Calculated properties

We ran transition-state theory on r2SCAN+rVV10 on the reaction SiH2(NEt2)2 → C8H21N2Si* + H* (by C-H scission; SiH2(NEt2)2 = bis(diethylamino)silane) at a full inhibitor layer of butanethiol (bound by BuSH → C4H9S* + ½ H2; 6.1 per nm²), less one molecule per cell, on bare Cu(111) (1.48 nm² cell, gas at 10 Pa) (remark: not checked against measurements; an unconfirmed saddle; assumes that the H is carried off; with estimated vibrations) and found that its log10(net TOF / s⁻¹) at 150 °C, without competing reactions is -20.1, its log10(net TOF / s⁻¹) at 250 °C, without competing reactions is -16.8 and its log10(net TOF / s⁻¹) at 350 °C, without competing reactions is -14.5.
When the reaction MoH(C5H5)2* + H2 → MoH2(C5H5)* + CpH on Cp2MoH2-exposed amorphous HfO2 (6.7 OH·nm⁻²) carrying O-MoH(C5H5)2* from reaction with O-H*, with H2 released (1.19 nm² supercell, gas pressure 10 Pa) is calculated with transition-state theory on HSE06-D3(BJ)//r2SCAN+rVV10 (remark: not checked against measurements; a lower path may exist; one patch of a glass that a learned potential made; the reference surface relaxed to a lower form; with estimated vibrations), the log10(net TOF / s⁻¹) at 150 °C, without competing reactions is -16.0, the log10(net TOF / s⁻¹) at 250 °C, without competing reactions is -12.2, the log10(net TOF / s⁻¹) at 350 °C, without competing reactions is -9.6 and the log10(net TOF / s⁻¹) at 450 °C, without competing reactions is -7.6.
When MoO2Cl2 adsorbed on a full inhibitor layer of trimethoxy(phenyl)silane (bound by SiPh(OMe)3 + H* → SiC8H11O2* + CH4O; 1.8 per nm²), less one molecule per cell, on amorphous Al2O3 film surface with an areal OH density of 7.2/nm² (surface cell area 1.11 nm²) is calculated with transition-state theory on optB88-vdW//r2SCAN+rVV10 (remark: not checked against measurements; one patch of a glass that a learned potential made; the slab has a lower form; with estimated vibrations), the Arrhenius activation energy E_a,des for desorption of the intact molecule, T = 400 °C is 1.34 eV, the log10(k_des/s⁻¹) for molecular desorption at 250 °C is 4.8, the log10(k_des/s⁻¹) for molecular desorption at 400 °C is 7.7 and the log10(k_des/s⁻¹) for molecular desorption at 550 °C is 9.6.
When (cyclopentadienyl)tris(dimethylamido)hafnium adsorbed on β-Si3N4(0001) with a mixed termination of Si-H at 6.0 nm⁻² and NH at 6.0 nm⁻² (surface cell area 1.50 nm²) is calculated with r2SCAN+rVV10, the change in the cell's dipole moment on adsorption (positive if its positive end points outward) is 0.07 e Å, the adsorption-energy ZPE correction is 0.02 eV and the harmonic ΔS of adsorption at 250 °C and 1 bar is -207 J/(mol K).
We ran transition-state theory on rev-vdW-DF2//r2SCAN+rVV10 on the reaction [C3H2N2]H* + Hf(NMe2)4 → [C3H2N2]Hf(NMe2)3* + HNMe2 (Hf(NMe2)4 = tetrakis(dimethylamido)hafnium) at a full inhibitor layer of imidazole (bound by imidazole → C3H3N2* + ½ H2; 6.1 per nm²), less one molecule per cell, on bare W(110) (1.48 nm² cell, gas at 10 Pa) (remark: not checked against measurements; with estimated vibrations) and found that its log10(net TOF / s⁻¹) at 150 °C, without competing reactions is -11.0, its log10(net TOF / s⁻¹) at 250 °C, without competing reactions is -10.2 and its log10(net TOF / s⁻¹) at 350 °C, without competing reactions is -9.6.
We ran transition-state theory on optB88-vdW//r2SCAN+rVV10 on the reaction MoOCl4 → MoOCl3* + Cl* at a full inhibitor layer of butanethiol (bound by BuSH → C4H9S* + ½ H2; 5.6 per nm²), less one molecule per cell, on clean TiN (100) facet (1.78 nm² supercell, gas pressure 10 Pa) (remark: not checked against measurements; from a constrained structure, not a true saddle; the adsorbed precursor is ionized, so this holds only at about one per cell; the inhibitors move aside, over an unknown barrier; the reference layer relaxed to a lower form; the top may be a constrained point on the way into the layer; with estimated vibrations) and found that its log10 of the first-order rate constant for reaction of the adsorbed species, in s⁻¹, at 400 °C is 8.8.
When the reaction MoO2Cl2 → MoOCl2* + O* at a full inhibitor layer of aniline (bound by aniline → C6H6N* + H*; 2.7 per nm²), less one molecule per cell, on bare (010) surface plane of NiSi (Pnma indexing, shortest cell edge along b) (surface cell area 1.13 nm²) is calculated with rev-vdW-DF2//r2SCAN+rVV10 (remark: not checked against measurements; the slab has a lower form), the E_TS relative to the separated reactants is -1.73 eV, the activation barrier relative to the adsorbed state is 0.60 eV, the transition-state energy difference between the inhibited and uninhibited surfaces (inhibited − uninhibited, each at its best site) is -0.09 eV and the energy change of reaction from isolated reactants to adsorbed products is -1.92 eV.
When the reaction C2H5O* + H2O → EtOH + OH* at a full inhibitor layer of ethanol (bound by EtOH → C2H5O* + H*; 5.1 per nm²) on bare C54-phase TiSi2(001) (1.57 nm² supercell, gas pressure 10 Pa) is calculated with transition-state theory on r2SCAN+rVV10 (remark: this method missed its lab check on layers' densities and losses; a barrierless path may exist; other bonds change too; the reference surface relaxed to a lower form; the saddle may be that of another motion; the slab has a lower form; the surface rearranged as it relaxed), the log10 of the rate constant of the reverse reaction in s⁻¹ at 250 °C is 10.4.
When the reaction O-H* + HfCp(NMe2)3 → O-Hf(C5H5)(NMe2)2* + HNMe2 (HfCp(NMe2)3 = (cyclopentadienyl)tris(dimethylamido)hafnium) at a full inhibitor layer of (dimethylamino)dimethyl(octyl)silane (bound by SiMe2(nOct)(NMe2) + H* → SiC10H23* + C2H7N; 2.8 per nm²), less one molecule per cell, on amorphous SiO2 film surface with an areal OH density of 4.1/nm² (1.45 nm² supercell, gas pressure 10 Pa) is calculated with transition-state theory on r2SCAN+rVV10 (remark: not checked against measurements; an unconfirmed saddle; one patch of a glass that a learned potential made; the reference layer relaxed to a lower form; the slab has a lower form; with estimated vibrations), the Arrhenius parameter E_a for the rate constant from the adsorbed state at 250 °C is 0.88 eV, the log10 of the pre-exponential factor for the reaction from the adsorbed state in s⁻¹ at 250 °C is 9.3, the log10 of the first-order rate constant for reaction of the adsorbed species, in s⁻¹, at 250 °C is 0.8, the log10 of the rate constant of the reverse reaction in s⁻¹ at 250 °C is 5.0 and the log10 of the reaction probability at 250 °C is -11.3.
We ran transition-state theory on optB88-vdW//r2SCAN+rVV10 on MoCl5 adsorbed on a full inhibitor layer of butylphosphonic acid (bound by BuPO3H2 → PC4H10O3* + ½ H2; 4.8 per nm²) on bare Pt(111) slab (surface cell area 1.67 nm²) (remark: not checked against measurements; with estimated vibrations) and found that its Arrhenius activation energy E_a,des for desorption of the intact molecule, T = 400 °C is 0.98 eV, its log10(k_des/s⁻¹) for molecular desorption at 250 °C is 8.7, its log10(k_des/s⁻¹) for molecular desorption at 400 °C is 10.9 and its log10(k_des/s⁻¹) for molecular desorption at 550 °C is 12.2.
When the reaction Si3H8 → SiH(SiH3)2* + H* on Si0.5Ge0.5(100)-(2×1), with one Cl on each dimer atom (1.22 nm² cell, gas at 10 Pa) is calculated with transition-state theory on optB88-vdW//r2SCAN+rVV10 (remark: r2SCAN+rVV10 missed its lab check on sticking probabilities; one random arrangement of the alloy; the product can fall back, so it assumes a further step that takes 1 s; with estimated vibrations), the log10(net TOF / s⁻¹) at 150 °C, without competing reactions is -15.5, the log10(net TOF / s⁻¹) at 250 °C, without competing reactions is -15.0, the log10(net TOF / s⁻¹) at 350 °C, without competing reactions is -14.9 and the log10(net TOF / s⁻¹) at 450 °C, without competing reactions is -14.8.
When the reaction C3H8ClSi* + H2O → SiMe3Cl + OH* at a full inhibitor layer of chlorotrimethylsilane (bound by SiMe3Cl → SiC3H8Cl* + ½ H2; 2.5 per nm²) on bare Ru(0001) slab (1.57 nm² supercell, gas pressure 10 Pa) is calculated with transition-state theory on r2SCAN+rVV10 (remark: this method missed its lab check on layers' densities and losses; a barrierless path may exist; a higher saddle may lie on the way; other bonds change too; some of the layer's molecules broke further as it was packed), the log10 of the rate constant of the reverse reaction in s⁻¹ at 250 °C is 3.1 and the log10 of the reaction probability at 250 °C is -1.6.
We ran transition-state theory on r2SCAN+rVV10 on HfCl4 adsorbed on a full inhibitor layer of (dimethylamino)trimethylsilane (bound by SiMe3(NMe2) → SiC5H14N* + ½ H2; 2.0 per nm²), less one molecule per cell, on bare Rh(111) slab (0.99 nm² supercell, gas pressure 10 Pa) (remark: not checked against measurements; r2SCAN+rVV10's magnetism here may be an artefact; with estimated vibrations) and found that its log10 of the equilibrium fractional coverage by the intact molecule at 250 °C, ignoring reactions is 0.0.
We ran r2SCAN+rVV10 on the reaction Hf(NMe2)4 → Hf(NMe2)3* + NMe2* (Hf(NMe2)4 = tetrakis(dimethylamido)hafnium) on clean c-TaN(100), distorted (surface cell area 1.54 nm²) (remark: not checked against measurements; a structure isn't fully relaxed; the ideal slab's distortion is peculiar to this cell) and found that its energy change of reaction from isolated reactants to adsorbed products is -4.38 eV.
When the reaction ZnEt2 → C4H9Zn* + H* (by C-H scission; ZnEt2 = diethylzinc) at a full inhibitor layer of butanethiol (bound by BuSH → C4H9S* + ½ H2; 5.9 per nm²), less one molecule per cell, on bare Mo(110) slab (surface cell area 1.54 nm²) is calculated with rev-vdW-DF2//r2SCAN+rVV10 (remark: not checked against measurements; other bonds change too; the top may be a constrained point on the way into the layer), the E_TS relative to the separated reactants is -0.06 eV and the transition-state energy difference between the inhibited and uninhibited surfaces (inhibited − uninhibited, each at its best site) is 1.35 eV.
When the initial uptake of tricarbonyl(2,3-dimethylbutadiene)ruthenium with no inhibitor on Si(110), with one H on each top Si atom versus methylated amorphous SiO2 (a model of SiOCH), with 2.8 Si-CH3 and 1.4 OH per nm² (precursor at 10 Pa) is calculated with transition-state theory on r2SCAN+rVV10 (no better than guessing on published processes) (remark: this method missed its lab check on sticking probabilities; first steps on ideal surfaces, not a film's selectivity; one patch of a glass that a learned potential made; the limits are for a further step that takes 1 s or no time; the slab may have a lower form; this approach missed its lab check on selectivity; uptake on SiOCH may be too low), the lower limit of the decadic logarithm of the H-terminated Si(110)/SiOCH uptake rate ratio at 150 °C is -6.0, the lower limit of the decadic logarithm of the H-terminated Si(110)/SiOCH uptake rate ratio at 250 °C is -4.5, the lower limit of the decadic logarithm of the H-terminated Si(110)/SiOCH uptake rate ratio at 350 °C is -3.4, the upper limit of log10 of the precursor uptake rate on H-terminated Si(110) divided by that on SiOCH at 150 °C is -4.1, the upper limit of log10 of the precursor uptake rate on H-terminated Si(110) divided by that on SiOCH at 250 °C is -1.3 and the upper limit of log10 of the precursor uptake rate on H-terminated Si(110) divided by that on SiOCH at 350 °C is 0.5.
When the reaction [C4H9S]* + MoCl5 → Cl* + [C4H9S]MoCl4 at a full inhibitor layer of butanethiol (bound by BuSH + OH* → C4H9S* + H2O; 3.8 per nm²) on disordered RuO2/Ru(0001) with 3.8 OH nm⁻², a stand-in for ruthenium's native oxide (1.57 nm² supercell, gas pressure 10 Pa) is calculated with transition-state theory on r2SCAN+rVV10 (remark: not checked against measurements; an unconfirmed saddle; one patch of a glass that a learned potential made; with estimated vibrations), the log10 of the reaction probability at 400 °C is -0.7.
We ran transition-state theory on rev-vdW-DF2//r2SCAN+rVV10 on the reaction CoCp(CO)2 → Co(CO)2* + C5H5* (CoCp(CO)2 = dicarbonyl(cyclopentadienyl)cobalt) at a full inhibitor layer of (dimethylamino)trimethylsilane (bound by SiMe3(NMe2) → SiC5H14N* + ½ H2; 2.0 per nm²), less one molecule per cell, on bare Co(0001) slab (1.47 nm² supercell, gas pressure 10 Pa) (remark: not checked against measurements; from a constrained structure, not a true saddle; other bonds change too; the product can fall back, so it assumes a further step that takes 1 s; with estimated vibrations) and found that its log10(net TOF / s⁻¹) at 150 °C, without competing reactions is -2.2, its log10(net TOF / s⁻¹) at 250 °C, without competing reactions is -1.7 and its log10(net TOF / s⁻¹) at 350 °C, without competing reactions is -1.3.
When Mo(CO)6 adsorbed on bare tetragonal W2N(001), of the β-Mo2N type (1.46 nm² cell) is calculated with r2SCAN+rVV10 (remark: a lower, reacted state exists; its electronic state is in doubt; the slab has a lower form), the change in the cell's dipole moment on adsorption (positive if its positive end points outward) is -0.67 e Å, the ΔΦ is 0.81 eV and the adsorption-energy ZPE correction is -0.03 eV.
We ran r2SCAN+rVV10 on the reaction O-[C3H9Si]* + Hf(NMe2)4 → O-Hf(NMe2)3* + [C3H9Si]NMe2 (Hf(NMe2)4 = tetrakis(dimethylamido)hafnium) at a full inhibitor layer of (dimethylamino)trimethylsilane (bound by SiMe3(NMe2) + H* → SiC3H9* + C2H7N; 2.8 per nm²), less one molecule per cell, on w-CoO(0001) with a bridging OH density of 5.7 × 10¹⁴ cm⁻² (Co native oxide model) (surface cell area 1.40 nm²) and found that its Bader atomic charge of the O atom taking part in the reaction, at the transition state is -1.32 e, its Bader atomic charge of the Si atom taking part in the reaction, at the transition state is 2.97 e, its Bader atomic charge of the Hf atom taking part in the reaction, at the transition state is 2.56 e and its Bader atomic charge of the N atom taking part in the reaction, at the transition state is -1.42 e.